According to r2SCAN, O<sub>9</sub>Sr<sub>3</sub>Ti<sub>2</sub>Zr (Cmmm, orthorhombic) ((001) in-plane biaxial strain of -2.25%) has an electron band mass of 0.66 m_0.